Computed values

## orthorhombic lanthanum ferrite
r²SCAN+U results
hole mass (along a): 0.82 m_e
hole mass (along c): 1.1 m_e
hole mass (along b): 2.4 m_e

## Ti3ZnGa2 [P4/mmm]
r²SCAN results
shear modulus: 73.4 GPa
Young's modulus: 183 GPa
Poisson ratio: 0.25
density: 6.23 g/cm³
hydrostatic bulk modulus: 122 GPa
universal anisotropy index: 0.91

## AuPdHfSc [F-43m]
r²SCAN results
colour CIELAB (L*): 72
colour CIELAB (a*): 6
colour CIELAB (b*): 27
colour CIELAB (C*): 28

## EuAt2·2H2O [C2/c]
r²SCAN results
sizes of spin moments (with spin-orbit coupling, Eu): 6.83 μB
net spin moment (with spin-orbit coupling): 6.98 μB per formula unit

## GaHCl2 [C2/c]
r²SCAN+rVV10 results
hole mass (at 2° from [101]): 4.0 m_e
hole mass (along b): 6.1 m_e
hole mass (at 27° from [10−1]): 7.2 m_e

## IrPCl2 [P3m1]
r²SCAN+rVV10 results
mean Bader charge (Ir): 0.16 e
mean Bader charge (P): 0.89 e
mean Bader charge (Cl): -0.53 e

## Rb2AgCrCl6 [Fm-3m]
r²SCAN+U+rVV10 results
mean electron effective mass: 0.92 electron masses

## BS2F3 [C2/c]
r²SCAN+rVV10 results
calculated least direct gap: 2.54 eV